First-principles data

DFT-HSE06 gives the F–N complex (F_O–N_O) in m-zirconia (charge -1, spin 1/2, on the O site with 4 Zr at a mean 2.21 Å and the O site with 3 Zr at a mean 2.09 Å, about C1 symmetry, nucleus: O with 4 Zr at 2.14 to 2.30 Å, 2.14 Å from the atom with the most spin) a principal ¹⁷O hyperfine value (smallest in size) of 5.83 MHz, a principal ¹⁷O hyperfine value (middle in size) of 7.91 MHz, a principal ¹⁷O hyperfine value (largest in size) of -12.4 MHz and a core-polarization part of the isotropic ¹⁷O hyperfine coupling of 3.20 MHz.
DFT-HSE06 predicts that the vacancy–H complex (V_Al–H_i) in theta-alumina (charge +1, spin 3/2, on the Al site with 4 O at a mean 1.77 Å, about Cs symmetry, nucleus: O with 3 Al at 1.75 to 1.85 Å, 2.65 Å from the atom with the most spin, mean of 2 alike) has a principal ¹⁷O hyperfine value (smallest in size) of -0.66 MHz, a principal ¹⁷O hyperfine value (middle in size) of -1.17 MHz, a principal ¹⁷O hyperfine value (largest in size) of -6.03 MHz and a core-polarization part of the isotropic ¹⁷O hyperfine coupling of 1.42 MHz.
DFT-HSE06 predicts that the Al–Al complex (Al_Hf–Al_Hf) in ordered Hf0.5Zr0.5O2 (Pc) (polar orthorhombic phase, Hf and Zr in alternate (001) planes, charge -1, spin 1/2, about C1 symmetry, nucleus: O with 1 Al at 1.86 Å, 1 Zr at 2.17 Å and 1 Hf at 2.26 Å, 2.86 Å from the atom with the most spin) (remark: this charge is never the stable one) has a principal ¹⁷O hyperfine value (smallest in size) of -0.65 MHz, a principal ¹⁷O hyperfine value (middle in size) of -0.77 MHz, a principal ¹⁷O hyperfine value (largest in size) of -17.1 MHz and a core-polarization part of the isotropic ¹⁷O hyperfine coupling of 4.45 MHz.
DFT-HSE06 predicts that the Ta–Y complex (Ta_Hf–Y_Hf) in ferroelectric orthorhombic hafnium oxide (charge -1, spin 1/2, about C1 symmetry, nucleus: O with 1 Ta at 2.05 Å and 2 Hf at 2.12 to 2.15 Å, 2.05 Å from the atom with the most spin) (remark: the electron may be partly the host's own) has a principal ¹⁷O hyperfine value (smallest in size) of -4.79 MHz, a principal ¹⁷O hyperfine value (middle in size) of 7.42 MHz, a principal ¹⁷O hyperfine value (largest in size) of 8.47 MHz and a core-polarization part of the isotropic ¹⁷O hyperfine coupling of 1.44 MHz.